First-principles data

With r²SCAN+rVV10, we obtain for the (100) face of disodium chromate (No. 121) (13.8 Å film) a surface energy of 0.36 J m⁻².
Calculations on the (110) surface of SrAsH (P21/m) (9.5 Å film) with BEEF-vdW yield a valence band maximum below the vacuum level of 3.86 eV.
Calculations on S on the P site (next to 1 Al and 3 Ga) in AlGa2BP4 (No. 156) (1 in 16) with MACE-MPA-0 (machine-learned potential) yield a substitution energy of -0.42 eV.
With DFT (PBEsol), we obtain for the neutral Te self-interstitial in Zn5SSe2Te2 (No. 8) (30-atom cell, from the pure elements) a defect formation energy of 2.50 eV.
With MACE-MPA-0 (machine-learned potential), we obtain for AlPtW2Mo3Ti (No. 6) an E_form of -0.22 eV atom⁻¹.
With r2SCAN meta-GGA, we obtain for Zn2Ag9Sr3 (No. 71) an E_form of -0.19 eV atom⁻¹.
Calculations on the (110) face of BiSn6Ni (No. 12) (17.1 Å film) with SG4 yield a work function Φ of 4.07 eV.
Calculations on Ti2WRu (P4/mmm) with MS0 yield an electronic density of states near the Fermi level (within about 0.2 eV) of 0.758 states/eV per atom and an average Fermi velocity of 5.105 10⁵ m/s.
With r²SCAN-L, we obtain for Sb on the Si site (next to 8 Mo and 2 Si) in tetragonal pentamolybdenum trisilicide (1 in 18) (remark: doubtful: it includes the strain energy of another functional's geometry) a substitution energy of 3.06 eV.
Calculations on Ag on the Si site in B20 cobalt monosilicide (No. 198) (1 in 16) with r2SCAN meta-GGA yield a cell length a of 4.425 angstrom, a ⟨d⟩ from the doped site to its 13 NNs of 2.614 angstrom and a volume change per atom of 2.911 %.
With r²SCAN+rVV10, we obtain for Au on the Ge site in GeClBr (No. 31) (1 in 8) (remark: doubtful) a net μ_spin per cell of 0.001 μB and a largest on-site spin moment of 0.000 μB.
With mBJ, we obtain for Ge on the As site in Al5P3AsSb (No. 160) (1 in 4) (remark: doubtful: the moment doesn't fit the electron count, so bands are partly filled on this k-mesh) a net μ_spin per cell of 0.554 μB and a largest on-site spin moment of 0.050 μB.